Y3MnO7 [C2221] | r2SCAN+U and HSE06 (remark: signs depend on the cell's orientation) | piezo constant e14: -0.08 C/m² | piezo constant e25: -0.07 C/m² | piezo constant e36: -0.17 C/m²
InTe [R-3m] | r2SCAN with spin–orbit coupling (remark: The undoped crystal's own electrons and holes change the coefficient by 10 μV/K or more up to 10¹⁸ per cm³ at 600 K and up to 10¹⁹ at 900 K, and the second set's often at heavier doping and lower temperature too. Those values hang on the gap, and on giving electrons and holes the same relaxation time. r2SCAN usually makes a gap too narrow. HSE06 gives these bands a gap of 0.84 eV) | Seebeck coefficient S (undoped, DOS scattering, 300 K): 461 μV/K | Seebeck coefficient S (undoped, DOS scattering, 600 K): 172 μV/K | Seebeck coefficient S (undoped, DOS scattering, 900 K): 86 μV/K
Dy2O2(CN2) [#164] | r²SCAN | Dy phonon band center: 146 cm-1 | C phonon band center: 856 cm-1 | O phonon band center: 453 cm-1 | N phonon band center: 558 cm-1
SrCo2F6 [#162] | r2SCAN+U | enthalpy of formation: -2.97 eV/atom
Zr6AlTe2 [#189] | r²SCAN (remark: without LO-TO splitting) | ω_max(Γ): 419 cm-1
Ba3ZnNb2O9 [#164], electron carriers | r2SCAN with spin–orbit coupling | thermopower at 300 K for a doping level of 1e+18 cm⁻³: -533 μV/K | thermopower at 300 K for a doping level of 1e+19 cm⁻³: -340 μV/K | thermopower at 300 K for a doping level of 1e+20 cm⁻³: -185 μV/K | thermopower at 300 K for a doping level of 1e+21 cm⁻³: -111 μV/K
Nb5Te4 [I4/m] | r²SCAN | calculated band-gap energy (incl. SOC): 0.00 eV
CoB2S4O16 [#14] | HSE06 | optical permittivity ε_opt: 2.46 | refr. index: 1.57 | birefringence δ: 0.036 | reflectance R (hν < Eg): 0.049 | optical polarizability: 21.2 Å³ per formula unit
MnSnTeO6 [#150] | r2SCAN+U and HSE06 | largest longitudinal component of the piezoelectric stress tensor in any direction: 0.07 C/m² | maximum d33 over all directions: 0.5 pC/N | highest shear-mode piezoelectric charge coefficient: 1.7 pC/N | magnitude of dh: 0.0 pC/N | largest longitudinal open-circuit electric field per unit uniaxial stress: 4.7 mV m/N | largest squared electromechanical coupling coefficient for thickness vibration: 0.0 %
MnSnGeO6 [#102], evaluated at temperature T = 300 K | r2SCAN+U | κph ∥ a: 21 W/mK | b-direction phonon thermal conductivity kph: 21 W/mK | lattice thermal conductivity along the c axis: 26 W/mK
CaMg2ZnF8 [#65] | r²SCAN | root mean square displacement (RMSD) of Zn along the crystallographic a axis at 298 K: 0.086 Å | u_rms(Zn) along b at 298 K: 0.093 Å | Zn c-axis RMS displacement at 298 K: 0.075 Å | root mean square displacement (RMSD) of F along the crystallographic a axis at 298 K: 0.112 Å | u_rms(F) along b at 298 K: 0.119 Å | F c-axis RMS displacement at 298 K: 0.095 Å
La3WO6(BO3) [P63] | r²SCAN | electron Fröhlich parameter αe: 6.25 | average ħω_LO: 59 meV